Calculated properties

formula & space group & case & theory & result \\
\hline
Fe$_{2}$Co$_{3}$ & I4/mmm & Zn on the Fe site (Zn$_{\mathrm{Fe}}$), 25% Zn-doped & r2SCAN+rVV10 & N(E) within ~0.4 eV of E$_{F}$ 0.574 states/eV per atom; spin polarisation of the electronic states near the Fermi level -51.38 %; cell spin magnetic moment 19.08 Bohr magnetons; largest local magnetic moment (spin contribution) 2.957 Bohr magnetons \\
In2TeSe & R3m & sheet, 2 layers & HSE06@PBE & computed band gap E$_{g}$ 1.33 eV \\